DFT results

r2SCAN meta-GGA run on FrUTaO6 (P2/c), spin polarization neglected finished: calculated density = 7.73 g/cm³